Q: What does r²SCAN give for SrNiAgGa (space group R3m) (using the SrNiCuGa cell parameters) (remark: without LO-TO splitting)?
A: The highest zone-center phonon is 242 cm-1.

Task: estimate the PBEsol result for InGa2P3 (space group I-4m2) (-3% biaxial strain parallel to (001)).
Answer: volume 21.0 Å³/atom